Computed values

## GaB15Se16 (Cm)
r2SCAN+D4 results
magnetic moment per atom: 0.00 Bohr magnetons per atom

## Ge2N3H (Cmc2_1)
DD-RSH-CAM with spin-orbit coupling results
theoretical excess of the smallest direct bandgap over the fundamental bandgap at the DD-RSH-CAM level: 0.22 eV

## niobium digermanide (NbGe2) (P6_222), (10-11) surface
r2SCAN results
E_surf: 1.47 J/m²

## Nb3Zn3N (Fd-3m)
r2SCAN results
compression modulus: 185 GPa

## Pr3Sn(111) slab (Pm-3m)
r2SCAN results
work function φ: 3.26 eV

## HfMoAl(013) slab (Imma)
r2SCAN results
E_surf: 2.33 J/m²

## La16RhSi11(121) slab (P-4)
r2SCAN results
E_surf: 0.97 J/m²

## MnRuAs2(10-1) slab (P2_1/m)
r2SCAN results
remark: on (10−1), with the saddle 0.04 eV below the gas
kinetic barrier to dissociative adsorption of H2O gas with the r2SCAN meta-GGA: 0.00 eV

## In17CrMo3O36(001) slab (P1)
r2SCAN results
E_surf: 0.74 J/m²

## Nb5B6 (Cmmm)
r2SCAN results
degree of elongation of the equilibrium particle shape: 1.02
flatness of the Wulff construction: 1.047
weighted surface energy γ̄ (Wulff shape): 3.09 J/m²
5 nm particle formation energy: -0.578 eV atom⁻¹
degree of sphericity of the equilibrium crystal habit: 0.95

## Ac3VN5(114) slab (I4/mcm)
r2SCAN results
E_surf: 1.08 J/m²

## Cs2ZnZrSe4(013) slab (Fddd)
r2SCAN results
E_surf: 0.16 J/m²

## Sr3MnN3 (P63/m)
r2SCAN results
formation energy: -0.88 eV atom⁻¹

## SrCaPb (Pnma)
HSE06 results
theoretical minimum direct band gap: 0.58 eV

## Cu24Ta8OSe31 (R3m)
r2SCANh results
formation energy: -0.67 eV atom⁻¹

## MgB12C2 (Imma)
the study of doping limits (r2SCAN, against HSE06's band edges) results
n-type Fermi-level pinning position below the conduction band edge: 0.59 eV
p-type dopability limit above the valence band edge: -0.01 eV